Calculated properties

a-Si$_{3}$N$_{4}$ with 4.3 NH$_{2}$/nm² and 4.3 NH/nm², reaction [C2H2N3]* + HfCp(NMe2)3 → NMe2* + [C2H2N3]Hf(C5H5)(NMe2)2 (HfCp(NMe2)3 = (cyclopentadienyl)tris(dimethylamido)hafnium) at a full inhibitor layer of 1,2,4-triazole (bound by triazole + NH2* → C2H2N3* + NH3; 3.4 per nm²), 1.16 nm² supercell, gas pressure 10 Pa / transition-state theory on ωB97M-V//r2SCAN+rVV10 (remark: not checked against measurements; from a constrained structure, not a true saddle; its edge-sharing tetrahedra may be unusually reactive; one patch of a glass that a learned potential made; the slab has a lower form; with estimated vibrations) / decadic logarithm of the rate coefficient in s⁻¹ for reaction out of the adsorbed state at 250 °C: 3.7
non-crystalline SiO$_{2}$ with 4.1 surface OH groups per square nanometer, reaction O-H* + MoOF4 → O-MoF4(OH)*, 1.45 nm² supercell, gas pressure 10 Pa / transition-state theory on ωB97M-V//r2SCAN+rVV10 (remark: r2SCAN+rVV10 missed its lab check on sticking probabilities; one patch of a glass that a learned potential made; the slab has a lower form; with estimated vibrations) / decadic logarithm of the rate coefficient in s⁻¹ for reaction out of the adsorbed state at 250 °C: 4.0